- the gas-phase ion-pair formation e⁻ + TiCl2(NH2) → TiCl(NH2)⁺ + Cl⁻ + e⁻: CCSD(T)//ωB97X-D3(BJ) (remark: not checked against measurements) thermochemical reaction threshold ΔE(0 K) 8.60 eV
- wurtzite AlN (P63mc), La on Al's site next to a vacancy of Al, in the lowest form on its migration path: r²SCAN (remark: not checked against measurements) relaxation volume in charge state -3 with the Fermi level at the valence band maximum 19.9 Å^3, V_rel (q = -3, EF = CBM) -0.4 Å^3
- gas-phase reaction HfCp(NMe2)3 + NH3 → HfCp(NH2)(NMe2)2 + HNMe2: transition-state theory on PBE0-D3(BJ) (remark: not checked against measurements; the barrier from the reactants' complex may be much higher) log10(k_obs/s⁻¹) under pseudo-first-order conditions, 100 Pa co-reactant, 200 °C -1.8, log10(k_obs/s⁻¹) under pseudo-first-order conditions, 100 Pa co-reactant, 300 °C -1.2, log10(k_obs/s⁻¹) under pseudo-first-order conditions, 100 Pa co-reactant, 400 °C -0.7
- W (Im-3m), Li on W's site: optB86b-vdW on r²SCAN geometries (remark: not checked against measurements) dissolution energy of Li, referenced to bulk Li 1.35 eV
- bare Ru(0001), reaction [C5HF6O2]* + Hf(NMe2)4 → NMe2* + [C5HF6O2]Hf(NMe2)3* (Hf(NMe2)4 = tetrakis(dimethylamido)hafnium) at a full inhibitor layer of hexafluoroacetylacetone (enol) (bound by Hhfac → C5HO2F6* + ½ H2; 2.5 per nm²), 1.57 nm² cell: optB88-vdW//r²SCAN+rVV10 (remark: not checked against measurements; from a constrained structure, not a true saddle) ETS relative to the separated reactants 1.89 eV, surface reaction barrier starting from the adsorbed state 2.98 eV
- vitreous Al2O3, reaction Al-O + H2S → Al-SH + H-O of one molecule with one Al-O bond, at one 1.77 Å bond picked as typical, with the attacked Al bonded to 5 O, and the leaving O to 3 Al at angles of 127° and 130° to the bond, before the molecule comes: r²SCAN+rVV10 (remark: a learned potential made the glass) net charge on the attacked Al by Bader partitioning 2.50 e, Bader charge of the leaving oxygen -1.67 e
- 1T-Ta2CS2, r2SCAN structure: r²SCAN + SOC (remark: without dispersion, so weakly bound layers or chains may lie too far apart) vF (Fermi-surface average) 6.57 ×10⁵ m/s
- amorphous InGaZnO_x (In/Ga/Zn molar ratio 1/3/6), O atom (bonded to 1 Ga and 3 Zn; 3.54 Å from the defect) at an O vacancy holding one H (charge -1; as H on metal; the missing O was bonded to 1 In and 2 Zn; nearest metals Zn at 1.8 Å, In at 2.1 Å, Zn at 2.8 Å, Zn at 2.8 Å and Zn at 3.0 Å): LAK on r²SCAN geometries (remark: such values missed their lab check; a learned potential made the glass; it may ionize in a larger cell; metals trap two of the electrons, and in HSE06 such forms are almost never as stable as charge +1) ¹⁷O quadrupolar coupling constant C_Q 2.38 MHz
- Co(0001) + adatom, reaction CoCl2(TMEDA)* → CoCl2(TMEDA)(g) (TMEDA = tetramethylethylenediamine) at the added Co atom (originally bonded to 3 Co), 1.31 nm² cell: rev-vdW-DF2//r²SCAN+rVV10 (remark: not checked against measurements; a ligand lies nearer to the terrace than to the adatom; a state may be metastable) E_des of the etch product 3.04 eV
- LiNi2Si (Fm-3m): RPBE + Boltzmann transport (remark: the same calculation in r2SCAN missed its lab check) electron mean free path at 295 K, ρλ/ρph 9.51 nm, electronic mean free path at 295 K, weighted by contribution to the current 12.8 nm
- chlorinated monoclinic HfO2(-111), with 9.2 Cl per nm², reaction Hf(py)* + 4 Cl* → Hf vacancy + HfCl4(py)(g) (py = pyridine) at a top Hf atom (originally bonded to 4 O and 3 Cl), 1.31 nm² cell: r²SCAN+rVV10 (remark: not checked against measurements; includes the strain of a crowded layer; may include a rearrangement of the surface) E_des of the etch product 2.17 eV
- AlH2(acac) adsorbed on the Ir(111) surface, acac: acetylacetonate: detailed balance with unit sticking on rev-vdW-DF2 (remark: this method missed its lab check on binding energies; a bond is so stretched that an adsorbate may be little more than its pieces) lg(k_des/s⁻¹) at T = 200 °C -21.8, lg(k_des/s⁻¹) at T = 300 °C -14.9, lg(k_des/s⁻¹) at T = 400 °C -10.1
- Ge(100)-(2×1) with H-Ge-Ge-H surface dimers (one H per dimer atom), reaction Ge-H* + GeH4 → Ge-GeH3* + H2, 1.28 nm² cell, gas at 10 Pa: transition-state theory on r²SCAN+rVV10 (remark: this method missed its lab check on sticking probabilities; other bonds change too) log10(r_net / s⁻¹) per site at 150 °C, competing reactions neglected -17.7, log10(r_net / s⁻¹) per site at 250 °C, competing reactions neglected -13.9, log10(r_net / s⁻¹) per site at 350 °C, competing reactions neglected -11.3, log10(r_net / s⁻¹) per site at 450 °C, competing reactions neglected -9.4
- a-HfO2-coated a-InGaZnO4, O atom (bonded to 2 Hf at 2.01 to 2.11 Å and 1 Ga at 2.09 Å; 0.4 Å into the amorphous InGaZnO4 from the interface) in a stack: PBEsol ΔSCF on HSE06 geometries (remark: atoms' shifts narrowly missed their lab check; one small model of the interface) O 1s BE shift (reference: mean peak position inside the amorphous InGaZnO4 film) -0.58 eV, initial-state O 1s CLS (vs. a-InGaZnO4 interior average) -0.70 eV, final-state contribution to the O 1s core-level shift relative to the mean line inside the amorphous InGaZnO4 0.12 eV
- trigonal Te (P3121), interstitial Si: DD-RSH-CAM (remark: a lower state may be missing; a charge may not be stable; a further charge may be stable; this method missed its lab check) most positive stable charge state 2 e, lowest stable defect charge state 0.00 e
- elementary step SiH3N(CH3)2* → N(CH3)2* + SiH3* on the Ru/Si-terminated (110) surface of RuSi in the CsCl structure type: RPBE//rev-vdW-DF2 (remark: the saddle has no imaginary mode on a rigid slab; it probably has a faster way to split) reaction barrier measured from the adsorbed reactant 1.11 eV, apparent activation energy relative to the gas-phase reactant 0.23 eV
- vitreous Y2O3, reaction Y-O + H2O → Y-OH + H-O of one molecule with one Y-O bond, at one 2.49 Å bond picked as typical, with the attacked Y bonded to 5 O, and the leaving O to 4 Y at angles of 102°, 114° and 115° to the bond, before the molecule comes: r²SCAN+rVV10 (remark: a learned potential made the glass) net charge on the attacked Y by Bader partitioning 2.18 e, Bader charge of the leaving oxygen -1.48 e
- acetic acid adsorbed on Si(100)-(2×1), with one OH and one H on each dimer, and every OH on the same side of the row, coverage 0.85 per nm², reacted: 1 of its O on 1 Si, 1 of its C on 1 Si, inserted into a surface bond, and in the surface 1 Si-Si bond opened: RPBE-D3//r²SCAN+rVV10 (remark: not checked against measurements; other products may be lower) E_ads for reactive adsorption from the gas phase (negative if exothermic) -0.50 eV
- TiH(NH)F(a) → Ti(NH)F(a) + H(a) on TiN(100)-N/Ti: harmonic transition-state theory on r²SCAN+rVV10//rev-vdW-DF2 (remark: the same calculation in rev-vdW-DF2 missed its lab check on barriers) decadic logarithm of the forward rate coefficient in s⁻¹ at 200 °C -1.7, decadic logarithm of the forward rate coefficient in s⁻¹ at 300 °C 0.9, decadic logarithm of the forward rate coefficient in s⁻¹ at 400 °C 2.7, log10 of the reverse rate constant in s⁻¹ at 300 °C, per site at unit coverages 8.8
- wurtzite GaN:Ca (6.25% of cation sites) with compensating N vacancies (2.08% of N sites), stress-free, one quasi-random Ga45Ca3N47 cell: r²SCAN (remark: not checked against measurements) lattice parameter a 3.223 Å, c-axis lattice parameter 5.220 Å
- Nb (Im-3m), free-standing 2.97 nm thick (111) film, 31 atomic layers, 300 K, current along [10-1]: PBEsol on rescaled r²SCAN geometries (remark: not checked against measurements; a slightly lower magnetic state may exist) ballistic conductance per unit width 28.1 G₀/nm, specific ballistic conductance Gb/A 0.740 ×10¹⁵ S/m², ratio of ballistic conductance per cross-sectional area to that of the bulk 0.387, conductivity relative to bulk at the same constant relaxation time 0.184
- cubic Al (Fm-3m, #225), in uniaxial strain normal to (111), lateral lattice held: r²SCAN (remark: past the first instability in r2SCAN) in-plane normal stress component parallel to [1-10] at the stress maximum (positive if tensile) 6.30 GPa, normal stress along the in-plane direction transverse to [1-10] at the highest stress (tensile positive, compressive negative) 6.30 GPa, smallest aluminum–aluminum separation at maximum stress between atoms that were neighbours at zero strain 2.82 Å, maximum Al-Al distance at maximum stress among pairs that are neighbors at zero strain 3.23 Å
- bixbyite Dy2O3, Si_O center: G₀W₀@r²SCAN + r²SCAN relaxation energies (remark: an unsure finite-size correction; the host's gap may be too narrow; the carriers probably lie mostly on the host's atoms; not converged with the cell's size; not checked against measurements; 4f levels left out) (+4/+3) CTL above the VBM 3.49 eV
- gamma-InSe, O_Se center, on the 3a site with 3 In neighbours at a mean 2.65 Å: HSE06 nearest-neighbor O-In distance (charge state 0) 2.15 Å, displacement of O from the lattice site in charge state 0 0.77 Å